Computed values

With TASK, we obtain for oxygen vacancy (V_O) close to the interface between amorphous La2O3 and amorphous HfO2 (at a depth of 3.2 Å in amorphous HfO2 from interface 1, 4-fold coordinated by Hf) (remark: one site in one model; a metastable level in HSE06; the same calculation in HSE06 missed its lab check) a +1/0 CTL referenced to the VBM of amorphous La2O3 of 3.02 eV. With HISS, we obtain for oxygen vacancy (V_O) close to the interface between amorphous La2O3 and amorphous SiO2 (a-SiO2 side of interface 1, d = 6.0 Å) (remark: one site in one model; the same calculation in HSE06 missed its lab check) a +2/0 CTL referenced to the VBM of amorphous La2O3 of 0.72 eV.